{"formula": "an extra Mo atom in amorphous Ti47N33O20", "case": "relaxed from the largest voids, mean over sites", "xc": "PBEsol on r2SCAN geometries", "remark": "not checked against measurements; a learned potential made the glass; the glass settled further at some sites", "solution energy relative to bulk Mo [eV]": 0.97}